Calculations on monoclinic Hg3CdSSe3 (space group Pm, no. 6) with WC (remark: doubtful: it includes the strain energy of another functional's geometry) yield a ΔE_mix vs. Pm Cd4SSe3 and Pm Hg4SSe3 of 1.738 meV per atom.